We ran r2SCAN shifted to the HSE06 gap on Na2ZrGeSe4 in P2/m and found that its static refractive index n(0) is 3.09, its high-frequency dielectric constant is 9.54, its refractive index n (λ = 589 nm) is 4.38, its birefringence in the long-wavelength limit is 0.810, its 589 nm birefringence is 2.935 and its direct absorption onset at α = 1 μm⁻¹ is 1.57 eV.